First-principles data

With PBEsol, we obtain for TiFe2Si3 (space group Cmmm) a lowest optical phonon at the zone centre (negative if imaginary) of 129.1 cm⁻¹.
With PET-OMat-S (machine-learned potential), we obtain for AlPd$_2$Sr$_2$ (space group #43) (+2% biaxial strain in the (001) plane) an energy relative to the unstrained cell of 5.231 meV/atom and a mean in-plane stress, positive in tension of 1.620 GPa.
With PET-OMat-S (machine-learned potential), we obtain for NiCr$_4$InSe$_8$ (space group #216) a bulk modulus of 66 GPa.
With PBEsol, we obtain for CsPuCO5 (space group P63/mmc) an elastic constant C33 of 23.93 GPa, an elastic constant C44 of 16.64 GPa, a largest spin moment on one atom of 2.384 μB, a Poisson's ratio (Hill average) of 0.228, a longitudinal speed of sound in a polycrystal of 3.247 km/s and a transverse speed of sound in a polycrystal of 1.929 km/s.